Calculated properties

## reaction SiH₃SiH* → SiH₃* + SiH* on Ru/Si-terminated CsCl-type RuSi(110)
RPBE//rev-vdW-DF2 results
remark: a bond is so stretched that an adsorbate may be little more than its pieces
intrinsic activation energy of the surface step, from the adsorbed reactant: 0.62 eV

## free-standing (001) slab of polar orthorhombic (Pca21) Hf₀.₅Zr₀.₅O₂ with 2 cation layers, polar along c, alternating Hf/Zr cation planes, lateral lattice relaxed (areas as cut), bare surfaces named after the polarization direction as cut
r2SCAN+rVV10 results
remark: not checked against measurements
bulk energy of the parent phase with respect to monoclinic P21/c bulk: 39.3 meV per cation

## LaPdSb₂ (P4/nmm, #129), at the r2SCAN equilibrium geometry
LAK + Boltzmann transport with a constant mean free path results
remark: the same calculation in r2SCAN missed its lab check; without dispersion, so weakly bound layers or chains may lie too far apart; the mean Hall coefficient's sign depends on the scattering that is assumed; so anisotropic that a polycrystal's value can lie far from the mean
ordinary low-field Hall coefficient R_H for B ∥ a at 295 K (negative for electrons): 6.21 ×10⁻¹⁰ m³/C
normal Hall coefficient at 295 K in a weak magnetic field parallel to c (negative for n-type conduction): 2.86 ×10⁻¹⁰ m³/C
directionally averaged low-field Hall coefficient R_0 at T = 295 K: 5.09 ×10⁻¹⁰ m³/C

## α-cristobalite SiO₂(101) surface with 4.9 single silanol groups/nm², reaction O-H* + BMe3 → O-BMe2* + CH4 (first ligand exchange), simulation cell of area 1.63 nm²
transition-state theory on r2SCAN+rVV10 results
remark: this method missed its lab check on barriers
log10(r/s⁻¹) per free site from the gas at 1 Torr and 100 °C: -7.0
log10(r/s⁻¹) per free site from the gas at 1 Torr and 200 °C: -5.5
log10(r/s⁻¹) per free site from the gas at 1 Torr and 300 °C: -4.5
log10(r/s⁻¹) per free site from the gas at 1 Torr and 400 °C: -3.8
log10(k/s⁻¹) from the adsorbed state at 100 °C: -0.4
log10(k/s⁻¹) from the adsorbed state at 200 °C: 2.0